Calculated properties

With BEEF-vdW, we obtain for gadolinium pyrosilicate (Gd2Si2O7) [P2_1/c, no. 14] a density ρ of 5.86 g/cm3 and an energy relative to competing phases of 29 meV atom⁻¹. As measured, Gd2Si2O7 (phase not stated) has a density of 5.34 g/cm³.
Calculations on SnCdCu2TeSe3 [Cm, no. 8] with r2SCAN yield a density ρ of 5.79 g/cm3, an energy relative to competing phases of 19 meV atom⁻¹ and a cohesive energy per atom of 3.14 eV per atom.
With r2SCAN, we obtain for In2RhSm [Cmcm, no. 63] a density ρ of 9.06 g/cm3, an energy relative to competing phases of -16 meV atom⁻¹ and a Fermi-level density of states of 0.53 per eV per atom.
Calculations on ordered Mg0.5Zn0.5S [P-4m2, no. 115] with r2SCAN+rVV10 yield a density ρ of 3.06 g/cm3, an energy relative to competing phases of 46 meV atom⁻¹ and a cohesive energy per atom of 3.70 eV per atom.
With r2SCAN, we obtain for ReB2-type manganese diboride a density ρ of 5.53 g/cm3, an energy relative to competing phases of 107 meV atom⁻¹, a cohesive energy per atom of 5.44 eV per atom and a Fermi-level density of states of 0.23 per eV per atom. Measurements on MnB2 (hexagonal, P6/mmm) find a density of 5.3 g/cm³ (298 K).
With revTPSS, we obtain for W8Ti7 [P4_2/mnm, no. 136] a density ρ of 12.40 g/cm3 and a Fermi-level density of states of 0.89 per eV per atom.
Calculations on ordered W0.25Mo0.75 [Fm-3m, no. 225] with r2SCAN yield a density ρ of 12.47 g/cm3, an energy relative to competing phases of 1 meV atom⁻¹, a cohesive energy per atom of 6.22 eV per atom and a Fermi-level density of states of 0.53 per eV per atom.
Calculations on hcp zinc with r2SCAN+rVV10 yield a density ρ of 7.71 g/cm3, an energy relative to competing phases of 0 meV atom⁻¹, a cohesive energy per atom of 1.68 eV per atom and a Fermi-level density of states of 0.18 per eV per atom. Experimentally, Zn (P63/mmc) has a density of 7.13 g/cm³ (at STP) and a cohesive energy of 1.35 eV per atom (hcp).